When the dissociation step *CNH → *NH + *C on the (110) facet of CoAl terminated by both Al and Co is calculated with r2SCAN+rVV10//rev-vdW-DF2 (remark: not checked against measurements; the slab's lower magnetic state isn't used), the reaction energy (each species adsorbed separately) is -0.46 eV.

We ran optB88-vdW//rev-vdW-DF2 on the reaction SiHOC(CH3)(CHC(CH3)(O))* → SiOC(CH3)(CHC(CH3)(O))* + H* on Ru(10-11) (remark: not checked against measurements) and found that its reaction energy (each species adsorbed separately) is -0.61 eV.

When CH3N* dissociation to CH2N* + H* on the (110) face of Al-terminated D0₂₃ (ZrAl3-type) ZrAl3 is calculated with r2SCAN+rVV10//rev-vdW-DF2 (remark: not checked against measurements), the reaction energy (each species adsorbed separately) is 0.26 eV.

When the reaction Hf(MeCp)2(NH2)* → Hf(MeCp)(NH2)* + (MeCp)* on Hf/N-terminated HfN(100) is calculated with r2SCAN+rVV10//rev-vdW-DF2 (remark: this method puts whole depositions too far uphill), the reaction energy (each species adsorbed separately) is -0.58 eV.

We ran RPBE//r2SCAN+rVV10 on the etch step *NH2 + *NH → *N + NH3(g) (NH3 forming from NH2 and a neighbouring NH; once the site has reacted with 3 HF) on ZrN(100) at zero adsorbate coverage (1.36 nm² surface cell) (remark: not checked against measurements; its electronic state is in doubt; other bonds change too; the initial surface may have a lower form) and found that its reaction energy (to the separated products, at the best site found) is 0.24 eV.

When SiH3SiH2SiH2(ads) → SiH2SiH2(ads) + SiH3(ads) on HfSi(210) (Si termination, cell axes b < c < a) is calculated with rev-vdW-DF2 (remark: not checked against measurements; an adsorbate has partly split), the reaction energy (each species adsorbed separately) is -0.32 eV.

We ran rev-vdW-DF2 on r2SCAN+rVV10 geometries on the reaction Zn-O + H2S → Zn-SH + H-O of one molecule with one Zn-O bond in amorphous InGaZnO4 (at one 2.06 Å bond picked as typical, with the attacked Zn bonded to 5 O, and the leaving O to 1 Ga, 1 Zn and 2 In at angles of 95°, 104° and 125° to the bond) (remark: the same calculation in r2SCAN+rVV10 missed its lab check on reaction energies; a learned potential made the glass; other bonds change too; the search is unsure in glasses with a metal; the molecule falls apart with no barrier; includes a lasting rearrangement of the glass) and found that its reaction energy (from the free gas and the empty glass, negative if favourable) is 1.92 eV.

We ran rev-vdW-DF2 on the dissociation of Mo(HCl)(NH)* into Mo(NH)* and HCl* on Mo/N-terminated β-Mo2N(001) (remark: this method puts whole depositions too far uphill; the program warned about an electronic state) and found that its reaction energy (each species adsorbed separately) is 0.15 eV.